Formula; Symmetry; Case; Functional; Remark; Isotropic ⁴⁷Ti hyperfine coupling a [MHz]; Axial ⁴⁷Ti hyperfine coupling b (A∥ = a + 2b) [MHz]
rutile TiO2; P42/mnm; W on Ti's site, charge +1, spin 1/2, about D2h symmetry, nucleus: Ti with 6 O at 1.94 to 2.00 Å, 3.6 Å from the atom with the most spin, mean of 4 alike; PBEsol on HSE06 geometries; hardly checked against measurements for such a metal; -3.33; -0.54